DFT results

Crystal & Space group & Functional & Result \\
\hline
Ga$_3$MoZr & No. 8 & r2SCAN & net magnetization 0.0 μB per atom \\
PbTa$_2$Se & No. 129 & r2SCAN & rigidity modulus 24 GPa; Young's modulus E 61 GPa \\